First-principles data

1. TaN(100) (cubic, clean, distorted), C atom (bonded to 3 H and Al) of intact adsorbed AlMe2Cl, adsorbed at an areal density of 0.65/nm²: r2SCAN ΔSCF on r2SCAN+rVV10 geometries (remark: its lab check passed, but had no case like this; the thin slab distorts; the surface is metastable, as it has a lower form; the slab is probably too thin, so it may be 0.4 eV off; the hole is probably overscreened in this small cell) C 1s core-level binding energy relative to E$_F$ (calibrated against one experimental peak) 284.62 eV
2. ordered AlSb<sub>0.5</sub>As<sub>0.5</sub> (P-4m2, No. 115), substitutional bismuth impurity at the aluminum site, chemically ordered alloy: DD-RSH-CAM emission FWHM at room temperature for electron capture in charge state +1 0.21 eV
3. wurtzite AlN, Ga$_{\mathrm{Al}}$–S$_{\mathrm{N}}$, lowest-energy configuration for each charge state: HSE06 (remark: not checked against measurements) ε(0/-) − E$_v$ 5.27 eV, shift per unit pressure of the (0/-1) defect level measured from the valence band edge, E$_T$ − E$_V$ 22 meV/GPa, d[E$_C$ − ε(0/-1)]/dP 22 meV/GPa
4. reaction AlH3(N(CH3)3)* → AlH2(N(CH3)3)* + H* on Al-terminated Al3Ti(110) precovered with 6.4 I per nm², in-plane cell area 1.4 nm²: RPBE//rev-vdW-DF2 (remark: the layer has a lower arrangement that the search missed; any barrier to entering the layer is left out) transition-state level on the energy profile, with the gas-phase reactant as zero 0.36 eV